Simulation summary

| compound | space group | system | theory | remark | result |
|---|---|---|---|---|---|
| ordered InTe0.5Se0.5 | R3m, #160 | isolated sheet, 2-layer | r²SCAN | doubtful | CBM depth below vacuum 4.15 eV |
| SnCuO2 (tin copper oxide) | P4mm, #99 | isolated sheet, 2-layer | r2SCAN+D3(BJ) | doubtful | density of states N(E) averaged over approximately EF ± 0.2 eV 0.235 states/eV per atom |
| RbGa3 | F222 | Sn substituting for Ga (4-fold site), 1 in 18 | PBE+D3 | doubtful: it includes the strain energy of another functional's geometry | substitutional energy 0.46 eV |
| In2Ga3AlSb6 (indium gallium aluminum antimonide) | P1, #1 | neutral missing In atom (V_In) (site 2 of 2), 24-atom simulation cell | GGA-PBE | - | mean outward relaxation of the nearest neighbours around the defect -0.369 angstrom; greatest distance moved by any host atom 0.496 angstrom |
| ordered W0.5Mo0.5O3 | P4mm, #99 | neutral W-on-Mo antisite (W_Mo), 32-atom simulation cell | GGA-PBEsol | - | mean outward relaxation of the nearest neighbours around the defect 0.011 angstrom; greatest distance moved by any host atom 0.018 angstrom |
| RbMnTe2 | I-4m2 | (100) surface, 6.5 Å film | AM05 | - | net spin moment 1.00 μB per atom |
| YSc2In2N5 (yttrium scandium indium nitride) | R3m, #160 | neutral Sc-on-In antisite (Sc_In) (site 1 of 2), supercell size: 30 atoms, reference: pure elements | r²SCAN | - | E_f -4.26 eV |
| La2Mn3AuSi4 | C222 | Zn substituting for Mn (site 3 of 3), 1 in 9 | DFT-LDA | - | density of states N(E) averaged over approximately EF ± 0.4 eV 0.821 states/eV per atom; spin polarization P close to the Fermi level -13.40 %; net spin magnetic moment per cell 14.79 μ_B; largest local spin magnetic moment μ_spin 2.431 μ_B |